At the r²SCAN+rVV10//rev-vdW-DF2 level, the elementary step CHCO* + * → CH* + CO* on Ir(111) (remark: not checked against measurements) shows a ΔEr (each adsorbed species calculated separately) of -1.49 eV.
According to optB88-vdW//rev-vdW-DF2, the elementary step MoO(OH)I2* + * → MoOI2* + OH* on Mo(110) (remark: this method puts whole depositions too far uphill) has a ΔEr (each adsorbed species calculated separately) of -0.23 eV.
At the ωB97M-V//r²SCAN+rVV10 level, the ligand transfer F* + TiCl4 → Cl* + TiFCl3, which hands Cl to a top Zn atom (originally bonded to 4 F and 1 O) on fluorinated wz-ZnO(10-10), 11.9 F nm⁻² (1.34 nm² slab cell) (remark: not checked against measurements; the surface is metastable, as it has a lower form) shows an energy of the separated products relative to the separated reactants of -0.81 eV and a reaction energy to the adsorbed products, referenced to the separated reactants, excluding desorption of -0.71 eV.
At the r²SCAN+rVV10//rev-vdW-DF2 level, the reaction Ni(tmeda)Cl2* + SiH3* → Ni(tmeda)Cl* + SiH3Cl* on Ni/Si-terminated NiSi(111) (tmeda: tetramethylethylenediamine) (remark: this method puts whole depositions too far uphill) shows a ΔEr (each adsorbed species calculated separately) of -0.47 eV.
According to r²SCAN+rVV10, the reaction aniline → NHPh* + H* (by N-H scission) on hydroxylated (0001) face of hexagonal La2O3 at an areal OH density of 10.0 nm⁻² (in-plane cell area 1.20 nm²) (remark: not checked against measurements; the product is barely a minimum; the slab has a lower form; the surface has many forms, and lower ones may exist) has an energy of the adsorbed products relative to the separated reactants of -0.76 eV.
At the r²SCAN+rVV10 level, the reaction [CHO2]* + Ru(tmm)(CO)3 → [CHO2]Ru(tmm)(CO)2* + CO (Ru(tmm)(CO)3 = tricarbonyl(trimethylenemethane)ruthenium) at a full inhibitor layer of HCOOH (bound by HCOOH + OH* → CHO2* + H2O; 4.1 per nm²) on OH-terminated amorphous SiO2 (4.1 OH nm⁻²) (in-plane cell area 1.45 nm²) (remark: not checked against measurements; one patch of a glass that a learned potential made; the separated products may be too high; the slab has a lower form) shows a reaction energy to the fully separated products, referenced to the separated reactants of 1.24 eV.
At the rev-vdW-DF2 level, the reaction CH2NH* → CH2* + NH* on Si-terminated hexagonal MoSi2(10-11) (remark: not checked against measurements) shows a ΔEr (each adsorbed species calculated separately) of -0.55 eV.
At the r²SCAN+rVV10 level, the reaction Al-O + H2 → Al-H + H-O of one molecule with one Al-O bond in a-Al2O3 (one scissile bond of 1.72 Å selected for a low-lying transition state, with 4 O around the target Al and 3 Al around the leaving O, whose other bonds are at 127° and 148° to it) (remark: this method missed its lab check on reaction energies; a learned potential made the glass; other bonds change too; the search is unsure in glasses with a metal; the attacked bond doesn't fully break; includes a lasting rearrangement of the glass) shows an energy change on reaction, starting from the free gas and the gas-free glass (negative when favoured) of 0.74 eV.
According to RPBE//rev-vdW-DF2, the reaction Al(CH3CH(CH2)CH3)(Me-amd)* → Al(CH3CH(CH2)CH3)* + Me-amd* on Al-terminated θ-CuAl2(001) (Me-amd: N,N'-dimethylacetamidinate) (remark: this method puts whole depositions too far uphill) has a ΔEr (each adsorbed species calculated separately) of -0.44 eV.
According to r²SCAN+rVV10, the reaction MoO2Cl2 → MoO2Cl* + Cl* at a full inhibitor layer of (dimethylamino)trimethylsilane (bound by SiMe3(NMe2) + H* → SiC3H9* + C2H7N; 2.5 per nm²) on amorphous HfO2 with 6.7 OH per nm² (1.19 nm² cell) (remark: not checked against measurements; in the adsorbed product the ligand only bridges to the surface; one patch of a glass that a learned potential made) has an energy of the adsorbed products relative to the separated reactants of -0.58 eV.
According to optB88-vdW//rev-vdW-DF2, the reaction Al(Me-amd)(C2H5)2* → Al(Me-amd)(C2H5)* + C2H5* on Al-terminated RuAl(100) (Me-amd: N,N'-dimethylacetamidinate) (remark: this method puts whole depositions too far uphill) has a ΔEr (each adsorbed species calculated separately) of -0.15 eV.
At the optB88-vdW//r²SCAN+rVV10 level, the reaction Zr(NMe2)4 → C8H23N4Zr* + H* (by C-H scission; Zr(NMe2)4 = tetrakis(dimethylamido)zirconium) on bare W(110) (1.13 nm² cell) (remark: not checked against measurements) shows a reaction energy before product desorption, relative to the separated reactants, with the surface annealed of -4.19 eV.